amorphous Ga-Zn mixed oxide with a molar Ga-to-Zn ratio of 5:1, O atom (neighbours Ga at 1.83 Å (which has 5 O), Ga at 1.86 Å (4 O), Ga at 1.92 Å (4 O); 2.37 Å from the defect) at an O vacancy holding one H (charge -1; as H on metal; the missing O was bonded to 2 Ga and 1 Zn; nearest metals Ga at 1.4 Å, Ga at 1.8 Å, Zn at 2.8 Å, Ga at 3.2 Å and Ga at 3.3 Å) | HSE06 on r²SCAN geometries (remark: such values missed their lab check; a learned potential made the glass; metals trap two of the electrons) | ¹⁷O quadrupole coupling constant (C_Q): 5.55 MHz | asymmetry parameter η of the electric field gradient tensor: 0.28
amorphous In-Ga mixed oxide with a molar In-to-Ga ratio of 3:1, O atom (bonded to 2 In and 1 Ga; 3.26 Å from the defect) at an O vacancy holding one H (charge +1; as H on metal; the missing O was bonded to 2 In and 2 Ga; nearest metals Ga at 1.9 Å, In at 2.3 Å, Ga at 2.4 Å, In at 2.5 Å and Ga at 3.4 Å) | LAK on r²SCAN geometries (remark: such values missed their lab check; a learned potential made the glass; the structure isn't a minimum in HSE06; includes a lasting rearrangement of the glass) | ¹⁷O quadrupole coupling constant (C_Q): 5.93 MHz
amorphous indium gallium zinc oxide with an atomic ratio of In:Ga:Zn = 3:1:1, O atom (bonded to 3 In and 1 Ga; 2.90 Å from the defect) at an O vacancy holding one H (charge +1; as H on metal; the missing O was bonded to 3 In; nearest metals In at 2.0 Å, In at 2.1 Å, In at 2.3 Å, Zn at 2.8 Å and Ga at 3.3 Å) | r2SCAN (remark: such values missed their lab check; a learned potential made the glass; includes a lasting rearrangement of the glass) | ¹⁷O quadrupole coupling constant (C_Q): 3.19 MHz | asymmetry parameter η of the electric field gradient tensor: 0.50
amorphous InGaZnO4 generated with a cooling rate of 270 K/ps, O atom (bonded to 1 In, 1 Ga and 1 Zn; 3.38 Å from the defect) at interstitial H (charge -1; as a hydroxyl; nearest metals In at 2.4 Å, In at 2.6 Å, Zn at 2.6 Å, Zn at 2.8 Å and Ga at 2.9 Å) | r2SCAN (remark: such values missed their lab check; a learned potential made the glass; it may ionize in a larger cell; metals trap two of the electrons, and in HSE06 such forms are almost never as stable as charge +1; includes a lasting rearrangement of the glass) | ¹⁷O quadrupole coupling constant (C_Q): 4.63 MHz | asymmetry parameter η of the electric field gradient tensor: 0.48
amorphous Ga-Zn oxide (Ga:Zn = 1:2), O atom (bonded to 2 Ga and 1 Zn at 1.84 to 2.02 Å), defect-free, quenched sample 6 | HSE06 on r²SCAN geometries (remark: such values missed their lab check; a learned potential made the glass) | ¹⁷O quadrupole coupling constant (C_Q): 4.51 MHz
amorphous indium gallium zinc oxide with an atomic ratio of In:Ga:Zn = 3:2:1, O atom (bonded to 1 In, 1 Ga and 1 Zn; 3.71 Å from the defect) at interstitial H (charge -1; as H on metal; nearest metals In at 1.8 Å, Ga at 1.9 Å, Ga at 2.3 Å, In at 2.6 Å and Ga at 3.7 Å) | r2SCAN (remark: such values missed their lab check; a learned potential made the glass; usually not the lowest form at this charge; includes a lasting rearrangement of the glass) | ¹⁷O quadrupole coupling constant (C_Q): 2.26 MHz | asymmetry parameter η of the electric field gradient tensor: 0.39
amorphous In-Ga-Zn oxide (In:Ga:Zn = 1:2:1), O atom (bonded to 2 Ga and 2 Zn; 2.77 Å from the defect) at an O vacancy (charge 0; the missing O was bonded to 2 Ga and 1 Zn; nearest metals Ga at 1.6 Å, Ga at 1.9 Å, Zn at 2.6 Å, Ga at 3.0 Å and Ga at 3.1 Å) | r2SCAN (remark: such values missed their lab check; a learned potential made the glass) | ¹⁷O quadrupole coupling constant (C_Q): 1.78 MHz | asymmetry parameter η of the electric field gradient tensor: 0.64
amorphous In-Ga-Zn oxide (In:Ga:Zn = 1:1:4), O atom (bonded to 2 In and 2 Zn; 2.64 Å from the defect) at interstitial H (charge -1; as H on metal; nearest metals Zn at 1.7 Å, In at 2.0 Å, Zn at 2.8 Å, In at 3.3 Å and Zn at 3.4 Å) | HSE06 on r²SCAN geometries (remark: such values missed their lab check; a learned potential made the glass; usually not the lowest form at this charge) | ¹⁷O quadrupole coupling constant (C_Q): -2.44 MHz
amorphous In-Zn mixed oxide with a molar In-to-Zn ratio of 2:1, O atom (bonded to 2 In and 2 Zn; 3.55 Å from the defect) at an O vacancy holding two H (charge +2; as one H on metal and a hydroxyl; the missing O was bonded to 3 In and 1 Zn; nearest metals In at 2.1 Å, In at 2.1 Å, In at 2.6 Å, Zn at 2.9 Å and In at 3.2 Å) | HSE06 on r²SCAN geometries (remark: such values missed their lab check; a learned potential made the glass) | ¹⁷O quadrupole coupling constant (C_Q): 2.69 MHz
amorphous indium gallium zinc oxide with an atomic ratio of In:Ga:Zn = 2:3:1, O atom (bonded to 1 In, 1 Ga and 2 Zn at 1.91 to 2.19 Å), quenched structure 6, no defects | r2SCAN (remark: such values missed their lab check; a learned potential made the glass) | ¹⁷O quadrupole coupling constant (C_Q): 2.20 MHz | asymmetry parameter η of the electric field gradient tensor: 0.74
amorphous In-Ga-Zn oxide (In:Ga:Zn = 1:4:1), O atom (bonded to 2 Ga and 1 Zn; 3.65 Å from the defect) at an O vacancy holding two H (charge 0; as two H on metals; the missing O was bonded to 1 In, 1 Ga and 1 Zn; nearest metals Zn at 2.1 Å, Ga at 2.2 Å, In at 2.6 Å, Ga at 2.8 Å and Zn at 3.1 Å) | HSE06 on r²SCAN geometries (remark: such values missed their lab check; a learned potential made the glass) | ¹⁷O quadrupole coupling constant (C_Q): 6.47 MHz
amorphous In-Ga mixed oxide with a molar In-to-Ga ratio of 2:1, O atom (bonded to 4 In; to 3 In and 1 Ga without the defect; 2.27 Å from the defect) at an O vacancy (charge +2; the missing O was bonded to 4 In; nearest metals In at 1.8 Å, In at 2.3 Å, In at 2.5 Å, In at 2.8 Å and Ga at 3.5 Å) | HSE06 on r²SCAN geometries (remark: such values missed their lab check; a learned potential made the glass; includes a lasting rearrangement of the glass) | ¹⁷O quadrupole coupling constant (C_Q): 5.38 MHz
amorphous In-Ga mixed oxide with a molar In-to-Ga ratio of 1:2, O atom (bonded to 3 Ga; 2.69 Å from the defect) at an O vacancy holding one H (charge -1; as H on metal; the missing O was bonded to 3 Ga; nearest metals Ga at 1.6 Å, In at 2.2 Å, Ga at 2.3 Å, Ga at 2.9 Å and Ga at 3.4 Å) | HSE06 on r²SCAN geometries (remark: such values missed their lab check; a learned potential made the glass; metals trap two of the electrons, and in HSE06 such forms are almost never as stable as charge +1) | ¹⁷O quadrupole coupling constant (C_Q): 5.45 MHz
amorphous indium gallium zinc oxide with an atomic ratio of In:Ga:Zn = 1:1:2, O atom (bonded to 1 In, 1 Ga and 1 Zn; to 1 In, 1 Ga and 2 Zn without the defect; 1.48 Å from the defect) at interstitial H (charge -1; as a hydroxyl; nearest metals Ga at 2.3 Å, Ga at 2.4 Å, In at 2.8 Å, In at 2.8 Å and Zn at 2.9 Å) | r2SCAN (remark: such values missed their lab check; a learned potential made the glass; it may ionize in a larger cell; metals trap two of the electrons, and in HSE06 such forms are almost never as stable as charge +1; includes a lasting rearrangement of the glass) | ¹⁷O quadrupole coupling constant (C_Q): -3.84 MHz | asymmetry parameter η of the electric field gradient tensor: 0.55
amorphous Ga-Zn oxide (Ga:Zn = 2:1), O atom (bonded to 2 Ga and 1 Zn; 2.66 Å from the defect) at an O vacancy (charge 0; the missing O was bonded to 2 Ga and 1 Zn; nearest metals Zn at 1.3 Å, Ga at 1.6 Å, Ga at 2.8 Å, Ga at 3.2 Å and Ga at 3.5 Å) | r2SCAN (remark: such values missed their lab check; a learned potential made the glass; includes a lasting rearrangement of the glass) | ¹⁷O quadrupole coupling constant (C_Q): 4.10 MHz | asymmetry parameter η of the electric field gradient tensor: 0.85
amorphous indium gallium zinc oxide with an atomic ratio of In:Ga:Zn = 4:1:1, O atom (bonded to 3 In; 2.83 Å from the defect) at an O vacancy holding one H (charge -1; as H on metal; the missing O was bonded to 4 In; nearest metals In at 1.9 Å, In at 1.9 Å, In at 2.2 Å, In at 2.7 Å and In at 3.9 Å) | r2SCAN (remark: such values missed their lab check; a learned potential made the glass; it may ionize in a larger cell; metals trap two of the electrons, and in HSE06 such forms are almost never as stable as charge +1) | ¹⁷O quadrupole coupling constant (C_Q): 5.20 MHz | asymmetry parameter η of the electric field gradient tensor: 0.69
amorphous In-Zn mixed oxide with a molar In-to-Zn ratio of 1:3, O atom (bonded to 4 Zn at 1.88 to 1.98 Å), quenched structure 6, no defects | r2SCAN (remark: such values missed their lab check; a learned potential made the glass) | ¹⁷O quadrupole coupling constant (C_Q): 1.09 MHz | asymmetry parameter η of the electric field gradient tensor: 0.83
amorphous In-Ga mixed oxide with a molar In-to-Ga ratio of 1:5, O atom (bonded to 1 In and 2 Ga; 3.30 Å from the defect) at interstitial H (charge -1; as a hydroxyl; nearest metals Ga at 2.6 Å, Ga at 2.6 Å, Ga at 2.8 Å, Ga at 2.8 Å and In at 3.0 Å) | HSE06 on r²SCAN geometries (remark: such values missed their lab check; a learned potential made the glass; the structure isn't a minimum in HSE06; metals trap two of the electrons, and in HSE06 such forms are almost never as stable as charge +1; includes a lasting rearrangement of the glass) | ¹⁷O quadrupole coupling constant (C_Q): 6.48 MHz
amorphous In-Ga mixed oxide with a molar In-to-Ga ratio of 1:1, O atom (bonded to 2 In and 1 Ga; to 1 In and 2 Ga without the defect; 2.14 Å from the defect) at an O vacancy (charge +2; the missing O was bonded to 3 In and 1 Ga; nearest metals In at 2.1 Å, Ga at 2.2 Å, In at 2.3 Å, In at 2.6 Å and Ga at 3.4 Å) | HSE06 on r²SCAN geometries (remark: such values missed their lab check; a learned potential made the glass; the sign means little, as η is near 1) | ¹⁷O quadrupole coupling constant (C_Q): 6.31 MHz
amorphous In-Zn mixed oxide with a molar In-to-Zn ratio of 1:2, O atom (bonded to 1 In and 3 Zn at 1.98 to 2.33 Å), quenched structure 5, no defects | r2SCAN (remark: such values missed their lab check; a learned potential made the glass) | ¹⁷O quadrupole coupling constant (C_Q): 3.58 MHz | asymmetry parameter η of the electric field gradient tensor: 0.51
amorphous indium gallium zinc oxide with an atomic ratio of In:Ga:Zn = 5:1:3, O atom (bonded to 4 In; 2.43 Å from the defect) at an O vacancy holding one H (charge -1; as H on metal; the missing O was bonded to 4 In; nearest metals In at 1.8 Å, In at 1.9 Å, In at 2.1 Å, In at 2.8 Å and Ga at 3.7 Å) | HSE06 on r²SCAN geometries (remark: such values missed their lab check; a learned potential made the glass; it may ionize in a larger cell; metals trap two of the electrons, and in HSE06 such forms are almost never as stable as charge +1) | ¹⁷O quadrupole coupling constant (C_Q): 2.75 MHz
amorphous In-Ga-Zn oxide (In:Ga:Zn = 2:1:3), O atom (bonded to 3 Zn; to 1 In and 3 Zn without the defect; 1.49 Å from the defect) at interstitial H (charge +1; as a hydroxyl; nearest metals In at 2.4 Å, Zn at 2.4 Å, Zn at 2.5 Å, Zn at 2.6 Å and Zn at 2.7 Å) | HSE06 on r²SCAN geometries (remark: such values missed their lab check; a learned potential made the glass) | ¹⁷O quadrupole coupling constant (C_Q): -3.24 MHz
amorphous Ga-Zn mixed oxide with a molar Ga-to-Zn ratio of 1:1, O atom (neighbours Ga at 1.93 Å (which has 4 O), Zn at 2.00 Å (4 O), Zn at 2.04 Å (4 O), Ga at 2.14 Å (4 O); 2.56 Å from the defect) at an O vacancy holding one H (charge +1; as H on metal; the missing O was bonded to 3 Ga; nearest metals Ga at 1.9 Å, Ga at 2.4 Å, Ga at 2.8 Å, Zn at 2.9 Å and Zn at 3.4 Å) | HSE06 on r²SCAN geometries (remark: such values missed their lab check; a learned potential made the glass) | ¹⁷O quadrupole coupling constant (C_Q): 1.94 MHz | asymmetry parameter η of the electric field gradient tensor: 0.31
amorphous form of Ga2O3, O atom (bonded to 3 Ga; 3.58 Å from the defect) at an O vacancy (charge +2; the missing O was bonded to 3 Ga; nearest metals Ga at 2.4 Å, Ga at 2.7 Å, Ga at 2.8 Å, Ga at 3.0 Å and Ga at 3.0 Å) | HSE06 on r²SCAN geometries (remark: such values missed their lab check; a learned potential made the glass) | ¹⁷O quadrupole coupling constant (C_Q): 5.67 MHz
amorphous Ga-Zn mixed oxide with a molar Ga-to-Zn ratio of 1:5, O atom (bonded to 4 Zn; 2.91 Å from the defect) at an O vacancy (charge 0; the missing O was bonded to 1 Ga and 3 Zn; nearest metals Zn at 1.4 Å, Zn at 1.8 Å, Zn at 1.9 Å, Ga at 3.0 Å and Zn at 3.4 Å) | LAK on r²SCAN geometries (remark: such values missed their lab check; a learned potential made the glass; includes a lasting rearrangement of the glass) | ¹⁷O quadrupole coupling constant (C_Q): 0.72 MHz
amorphous In-Ga-Zn oxide (In:Ga:Zn = 2:1:2), O atom (bonded to 2 In and 1 Zn; 2.61 Å from the defect) at interstitial H (charge -1; as H on metal; nearest metals Zn at 1.6 Å, In at 2.1 Å, In at 2.6 Å, In at 3.0 Å and In at 3.4 Å) | HSE06 on r²SCAN geometries (remark: such values missed their lab check; a learned potential made the glass; usually not the lowest form at this charge; the sign means little, as η is near 1) | ¹⁷O quadrupole coupling constant (C_Q): 5.74 MHz
amorphous In-Zn oxide (In:Zn = 1:5), O atom (bonded to 1 In and 3 Zn; 3.76 Å from the defect) at an O vacancy (charge 0; the missing O was bonded to 1 In and 3 Zn; nearest metals Zn at 1.7 Å, Zn at 1.9 Å, Zn at 2.0 Å, In at 2.6 Å and Zn at 3.1 Å) | LAK on r²SCAN geometries (remark: such values missed their lab check; a learned potential made the glass; it may ionize in a larger cell) | ¹⁷O quadrupole coupling constant (C_Q): -1.08 MHz
amorphous indium gallium zinc oxide with an atomic ratio of In:Ga:Zn = 1:3:2, O atom (bonded to 2 In, 1 Ga and 1 Zn; 3.46 Å from the defect) at an O vacancy holding one H (charge +1; as H on metal; the missing O was bonded to 2 In and 1 Ga; nearest metals In at 1.9 Å, In at 2.1 Å, Ga at 2.8 Å, Zn at 3.3 Å and Ga at 3.4 Å) | HSE06 on r²SCAN geometries (remark: such values missed their lab check; a learned potential made the glass) | ¹⁷O quadrupole coupling constant (C_Q): -2.96 MHz
amorphous form of In2O3, O atom (bonded to 3 In; 2.81 Å from the defect) at two interstitial H from a split H2 (charge 0; as one H on metal and a hydroxyl; the metals nearest to either H are In at 1.9 Å, In at 2.1 Å, In at 2.6 Å, In at 2.6 Å and In at 3.1 Å) | r2SCAN (remark: such values missed their lab check; a learned potential made the glass; includes a lasting rearrangement of the glass) | ¹⁷O quadrupole coupling constant (C_Q): 2.70 MHz | asymmetry parameter η of the electric field gradient tensor: 0.22
amorphous In-Zn mixed oxide with a molar In-to-Zn ratio of 1:1, O atom (bonded to 3 In and 1 Zn; 3.85 Å from the defect) at interstitial H (charge -1; as H on metal; nearest metals Zn at 1.6 Å, In at 2.0 Å, In at 2.7 Å, Zn at 2.7 Å and Zn at 2.8 Å) | LAK on r²SCAN geometries (remark: such values missed their lab check; a learned potential made the glass; usually not the lowest form at this charge; includes a lasting rearrangement of the glass) | ¹⁷O quadrupole coupling constant (C_Q): -2.19 MHz
amorphous indium gallium zinc oxide with an atomic ratio of In:Ga:Zn = 5:1:6, O atom (bonded to 1 In and 3 Zn at 1.96 to 2.13 Å), quenched structure 6, no defects | r2SCAN (remark: such values missed their lab check; a learned potential made the glass) | ¹⁷O quadrupole coupling constant (C_Q): 2.51 MHz | asymmetry parameter η of the electric field gradient tensor: 0.72